First-principles data

| formula | space group | method | Hf-site Vzz [×10²¹ V/m²] | ηQ(Hf) | Hf quadrupolar coupling magnitude [MHz] | max. NQR freq. (Hf) [MHz] | Zr-site Vzz [×10²¹ V/m²] | ηQ(Zr) |
|---|---|---|---|---|---|---|---|---|
| Mg3HfZr | P63mc, #186 | r2SCAN meta-GGA | 8.34 | 0.00 | 679 | 146 | -0.80 | 0.00 |